{"formula": "Nb2AgO6", "sg": "P-1", "xc": "DFT (PBEsol)", "remark": "doubtful", "E_f [eV atom⁻¹]": -2.2}
{"formula": "RhNiAl2", "sg": "Pmma", "xc": "PET-OMat-S (machine-learned potential)", "volume [A^3/atom]": 13}
{"formula": "Fe3Co4", "sg": "R3", "xc": "HSE06 hybrid DFT", "remark": "doubtful: it includes the strain energy of another functional's geometry", "E_f [eV atom⁻¹]": -0.1}
{"formula": "NbAl8", "sg": "I4/mmm", "xc": "MS2", "volume [A^3/atom]": 16}
{"formula": "Sn3Si3C4Ge2", "sg": "P3m1", "xc": "r2SCAN meta-GGA", "remark": "doubtful: it includes the strain energy of another functional's geometry", "E_f [eV atom⁻¹]": 0.5}
{"formula": "Ba2BiBr", "sg": "R-3m", "case": "biaxial ε∥ = -2%, (0001) plane", "xc": "DFT (PBEsol)", "volume [A^3/atom]": 41}
{"formula": "Sr4Al5Ga", "sg": "Amm2", "xc": "DFT (PBEsol)", "volume [A^3/atom]": 29}
{"formula": "Rb2Zn3Cd5P2As4", "sg": "Fmm2", "xc": "DFT (PBEsol)", "volume [A^3/atom]": 24}
{"formula": "AgCu2In5", "sg": "Cm", "case": "-2.4% biaxial strain in the (001) plane, other dimensions held", "xc": "DFT-LDA", "remark": "doubtful: the k-mesh, or the interpolation on it, may be too coarse", "average DOS within approximately ±0.2 eV of the Fermi level [states/eV per atom]": 0.322}
{"formula": "Ag2ZnSiSe2Te2", "sg": "C2", "case": "+1% axial strain in the [100] direction", "xc": "r2SCAN meta-GGA", "CBM effective mass [mₑ]": 0.11}
{"formula": "Al2TeO6", "sg": "P-31m", "case": "biaxial ε∥ = -3%, (11-20) plane", "xc": "HSE06 hybrid DFT", "theoretical Eg [eV]": 4.2}
{"formula": "MgGeF6", "sg": "P-31c", "xc": "MN12-SX", "theoretical Eg [eV]": 8.5}
{"formula": "LiNbO3-type LiTaO3", "xc": "DFT (PBEsol)", "remark": "without LO-TO splitting", "maximum zone-center phonon frequency (no LO-TO splitting) [cm-1]": 906}
{"formula": "RbKZnS", "sg": "F-43m", "xc": "HSE06 hybrid DFT", "elastic stiffness c44 [GPa]": 8.62, "VRH Poisson's ratio": 0.301, "polycrystalline longitudinal sound velocity [km/s]": 3.116, "aggregate shear-wave velocity VS [km/s]": 1.661, "Debye characteristic temperature from elastic data [K]": 175.5}
{"formula": "Ti3NiS6", "sg": "R-3", "xc": "PBEsol+DMFT", "largest persistent d-electron local moment in the paramagnet [μB]": 0.310, "largest instantaneous d-shell moment m_inst [μB]": 1.502, "quasiparticle mass enhancement": 1.455}
{"formula": "Zr3SSe3Te2", "sg": "P3m1", "case": "biaxial ε∥ = -1.2%, (0001) plane", "xc": "SCAN", "theoretical Eg [eV]": 0.0}